Compound, Case, Functional, Remark, Initial-state oxygen 1s core-electron binding energy minus its mean value in the film without defects [eV], "O 1s binding energy shift without final-state effects, relative to the same atom in the absence of the defect [eV]"
InGaZnO4 in the amorphous phase, "O atom (bonded to 2 In and 1 Ga; 2.87 Å from the defect) at an O vacancy holding one H (charge -1; as H on metal; the missing O was bonded to 1 In and 2 Ga; nearest metals Ga at 1.5 Å, Zn at 1.6 Å, Zn at 2.3 Å, Ga at 2.5 Å and Ga at 3.0 Å)", r2SCAN, "not checked against measurements; a learned potential made the glass; metals trap two of the electrons, and in HSE06 such forms are almost never as stable as charge +1; without the cell's charged background, about 0.2 eV higher per unit of positive charge; with the core hole its sign may differ", -0.17, -0.36